First-principles data

When rhombohedral CdPbSSe (R3m, #160) is calculated with AM05, the computed smallest direct gap is 0.929 eV. We ran r²SCAN on InGaAl2P4 (P-42m) and found that its computed smallest direct gap is 1.895 eV.